{"compound": "near-interface N dangling bond back-bonded to three Ga for Si₃N₄ on polar Al₀.₂₅Ga₀.₇₅N faces", "system": "0.9 Å into the Al0.25Ga0.75N from interface 2, the N face, (000-1), of Al0.25Ga0.75N against Si3N4, total charge 0, reaction: N-H + H′2 → N-H′ + HH′", "method": "HISS", "remark": "one path at one site in one model; an end point may not be fully relaxed; more than one step, with one saddle converged; not checked against measurements", "E_TS − [E(neutral passivated site) + E(H₂, gas)] [eV]": 1.76}
{"compound": "a Ga dangling bond (backed by three N) near the interface of SiO2 on the polar faces of GaN", "system": "0.7 Å into the GaN from interface 1, the Ga face, (0001), of GaN against SiO2, total charge 0, reaction: Ga-H + H′2 → Ga-H′ + HH′", "method": "RPBE", "remark": "one path at one site in one model; an end point may not be fully relaxed; more than one step, with one saddle converged; not checked against measurements", "E_TS − [E(neutral passivated site) + E(H₂, gas)] [eV]": 1.50}
{"compound": "a Si dangling bond (backed by two Si and one O) near the interface of HfO2 on Si(001)", "system": "0.6 Å into the Si from interface 2, the lower (001) face of Si against HfO2, total charge 0, reaction: Si-H + H′2 → Si-H′ + HH′", "method": "r2SCAN+rVV10", "remark": "one path at one site in one model; the same calculation in HSE06 missed its lab check", "E_TS − [E(neutral passivated site) + E(H₂, gas)] [eV]": 2.05}
{"compound": "an N dangling bond (backed by two Si) near the interface of Si2N2O on Si(001)", "system": "4.6 Å into the amorphous Si2N2O from interface 1, total charge 0, reaction: N-H + H′2 → N-H′ + HH′", "method": "RPBE", "remark": "one path at one site in one model; more than one step, with one saddle converged; not checked against measurements", "E_TS − [E(neutral passivated site) + E(H₂, gas)] [eV]": 2.42}
{"compound": "N-Si2Ga dangling bond near the polar GaN/Si₃N₄ interfaces", "system": "1.3 Å into the amorphous Si3N4 from interface 1, the Ga face, (0001), of GaN against Si3N4, total charge 0, reaction: N-H + H′2 → N-H′ + HH′", "method": "HISS", "remark": "one path at one site in one model; an end point may not be fully relaxed; more than one step, with one saddle converged; not checked against measurements", "E_TS − [E(neutral passivated site) + E(H₂, gas)] [eV]": 2.55}
{"compound": "three-Hf-backed O dangling-bond trap near the amorphous HfO₂/single-layer WS₂ interface", "system": "1.4 Å into the amorphous HfO2 from interface 2, total charge 0, reaction: O-H + H′2 → O-H′ + HH′", "method": "RPBE", "remark": "one path at one site in one model; more than one step, with one saddle converged; not checked against measurements", "E_TS − [E(neutral passivated site) + E(H₂, gas)] [eV]": 1.84}
{"compound": "As_2O≡Ga• centre near the interface of Al₂O₃ on Ga-terminated GaAs(001)", "system": "0.8 Å into the GaAs from interface 1, the upper cation-terminated (001) face of GaAs against Al2O3, total charge 0, reaction: Ga-H + H′2 → Ga-H′ + HH′", "method": "r2SCAN", "remark": "one path at one site in one model; a doubtful saddle; no saddle lies above both ends; not checked against measurements", "E_TS − [E(neutral passivated site) + E(H₂, gas)] [eV]": 1.67}
{"compound": "Ge dangling bond back-bonded to two Ge and one O near the GeO₂/Ge(001) interface", "system": "0.9 Å into the Ge from interface 1, total charge 0, reaction: Ge-H + H′2 → Ge-H′ + HH′", "method": "RPBE", "remark": "one path at one site in one model; an end point may not be fully relaxed; more than one step, with one saddle converged; not checked against measurements", "E_TS − [E(neutral passivated site) + E(H₂, gas)] [eV]": 3.06}